Si3N4 on the polar faces of GaN, N vacancy (charge +1; 3.7 Å into the amorphous Si3N4 from the interface at the Ga face (0001) of GaN; nearest its centre are Si at 1.5 Å, Si at 2.1 Å and N at 2.1 Å) in a stack; PBEsol on HSE06 geometries (remark: atoms' shifts narrowly missed their lab check; one small model of the interface; includes a wider rearrangement of the stack); initial-state N 1s BE shift due to the defect for the atom with the higher of 2 distinct values 3.5 Å from its center 0.06 eV; defect-induced initial-state ΔE_B(N 1s) for one atom at a distance of 3.6 Å from the defect center 0.01 eV; defect-induced initial-state ΔE_B(Si 2p) for one atom at a distance of 3.6 Å from the defect center 0.81 eV
Si3N4 layer on the (001) surface of silicon, interstitial H (charge -1; 1.1 Å into the amorphous Si3N4 from the interface; nearest its centre are H at 0.0 Å, Si at 1.5 Å and Si at 2.2 Å) in a stack; PBEsol on HSE06 geometries (remark: atoms' shifts narrowly missed their lab check; one small model of the interface); defect-induced initial-state ΔE_B(N 1s) for one atom at a distance of 2.5 Å from the defect center -0.29 eV; defect-induced initial-state ΔE_B(N 1s) for one atom at a distance of 2.6 Å from the defect center -0.39 eV; defect-induced initial-state ΔE_B(Si 2p) for one atom at a distance of 2.8 Å from the defect center -0.25 eV; defect-induced initial-state ΔE_B(Si 2p) for one atom at a distance of 2.9 Å from the defect center -0.48 eV; defect-induced initial-state ΔE_B(N 1s) for one atom at a distance of 3.1 Å from the defect center -0.28 eV; defect-induced initial-state ΔE_B(Si 2p) for one atom at a distance of 3.1 Å from the defect center -0.41 eV
TiN(001)/a-HfO2/TiN(001) MIM structure, O on N's site (in the electrode's outer plane; nearest its centre are O at 0.0 Å, Ti at 2.0 Å and Ti at 2.2 Å) in a stack; PBEsol on r²SCAN geometries (remark: atoms' shifts narrowly missed their lab check; one small model of the interface; the stack has a lower, rebuilt form); defect-induced N 1s core-level binding energy shift (initial-state approximation, mean of 3 atoms at 3.0 Å from the defect centre) 0.01 eV
Si4O5N2 layer on the (001) surface of silicon, interstitial H (charge +1; 1.7 Å into the amorphous Si4O5N2 from the interface; nearest its centre are H at 0.0 Å, N at 1.0 Å and O at 2.0 Å) in a stack; PBEsol on HSE06 geometries (remark: atoms' shifts narrowly missed their lab check; one small model of the interface); defect-induced initial-state ΔE_B(N 1s) for one atom at a distance of 1.0 Å from the defect center 2.52 eV; defect-induced initial-state ΔE_B(O 1s) for one atom at a distance of 2.0 Å from the defect center 0.76 eV; defect-induced Si 2p core-level binding energy shift (initial-state approximation, mean of 3 atoms at 2.3 Å from the defect centre) 1.12 eV; defect-induced initial-state ΔE_B(O 1s) for one atom at a distance of 2.5 Å from the defect center 0.55 eV; defect-induced initial-state ΔE_B(N 1s) for one atom at a distance of 2.6 Å from the defect center 0.86 eV; defect-induced initial-state ΔE_B(O 1s) for one atom at a distance of 2.7 Å from the defect center 0.79 eV
amorphous Al2O3 between TiN(001) electrodes with 5.2 more O per nm², interstitial N (1.0 Å outside the electrode's outer plane; nearest its centre are N at 0.0 Å, N at 1.3 Å and Al at 1.9 Å) in a stack; PBEsol on r²SCAN geometries (remark: atoms' shifts narrowly missed their lab check; one small model of the interface; the stack has a lower, rebuilt form; includes a wider rearrangement of the stack; atoms move off their sites); defect-induced initial-state ΔE_B(N 1s) for one atom at a distance of 1.3 Å from the defect center 1.17 eV; defect-induced initial-state ΔE_B(Al 2p) for one atom at a distance of 1.9 Å from the defect center -0.45 eV; defect-induced Ti 2p BE shift without final-state effects (one atom 2.0 Å from the defect center, lower signed value of the 2 site types there) -0.20 eV; initial-state Ti 2p BE shift due to the defect for the atom with the higher of 2 distinct values 2.0 Å from its center -0.06 eV; defect-induced initial-state ΔE_B(O 1s) for one atom at a distance of 2.5 Å from the defect center -0.48 eV; defect-induced initial-state ΔE_B(O 1s) for one atom at a distance of 2.6 Å from the defect center -0.42 eV
SiO2 on the polar faces of GaN, N dangling bond (backed by three Ga) (charge 0; spin moment 1 μB; 1.0 Å into the GaN from the interface at the N face (000-1) of GaN; nearest its centre are N at 0.0 Å, Ga at 1.9 Å and Ga at 1.9 Å) in a stack; PBEsol on HSE06 geometries (remark: atoms' shifts narrowly missed their lab check; one small model of the interface); defect-induced initial-state ΔE_B(N 1s) for one atom at a distance of 0.0 Å from the defect center 0.47 eV; average initial-state Ga 2p BE shift due to the defect for the 2 atoms in the lower-valued of 2 groups 1.9 Å from its center -0.07 eV; initial-state Ga 2p BE shift due to the defect for the atom with the higher of 2 distinct values 1.9 Å from its center -0.01 eV; defect-induced N 1s BE shift without final-state effects (one atom 2.9 Å from the defect center, lower signed value of the 2 site types there) 0.01 eV; initial-state N 1s BE shift due to the defect for the atom with the higher of 2 distinct values 2.9 Å from its center 0.07 eV; defect-induced initial-state ΔE_B(Ga 2p) for one atom at a distance of 2.9 Å from the defect center -0.01 eV
Al0.25Ga0.75N/Si3N4 heterostructure formed on the polar surfaces of Al0.25Ga0.75N, Si dangling bond (backed by three N) (charge -1; 1.0 Å into the amorphous Si3N4 from the interface at the N face (000-1) of Al0.25Ga0.75N; nearest its centre are Si at 0.0 Å, N at 1.9 Å and N at 1.9 Å) in a stack; PBEsol on HSE06 geometries (remark: atoms' shifts narrowly missed their lab check; one small model of the interface); defect-induced N 1s BE shift without final-state effects (one atom 3.5 Å from the defect center, lower signed value of the 2 site types there) -0.41 eV; initial-state N 1s BE shift due to the defect for the atom with the higher of 2 distinct values 3.5 Å from its center -0.33 eV; defect-induced initial-state ΔE_B(Si 2p) for one atom at a distance of 3.5 Å from the defect center -0.29 eV
Al2O3 on Al0.25Ga0.75N(0001), O vacancy (charge 0; 1.1 Å into the amorphous Al2O3 from the interface at the N face (000-1) of Al0.25Ga0.75N; nearest its centre are N at 0.2 Å, Al at 1.7 Å and Al at 1.7 Å) in a stack; PBEsol on HSE06 geometries (remark: atoms' shifts narrowly missed their lab check; one small model of the interface; the glass has partly ordered; atoms move off their sites); defect-induced initial-state ΔE_B(N 1s) for one atom at a distance of 0.2 Å from the defect center -1.75 eV; defect-induced Al 2p core-level binding energy shift (initial-state approximation, mean of 2 atoms at 1.7 Å from the defect centre) -0.65 eV; defect-induced initial-state ΔE_B(Al 2p) for one atom at a distance of 1.9 Å from the defect center -0.76 eV; defect-induced initial-state ΔE_B(O 1s) for one atom at a distance of 2.6 Å from the defect center -0.24 eV; defect-induced N 1s core-level binding energy shift (initial-state approximation, mean of 2 atoms at 2.9 Å from the defect centre) -0.10 eV; average initial-state O 1s BE shift due to the defect for the 2 atoms in the lower-valued of 2 groups 2.9 Å from its center -0.17 eV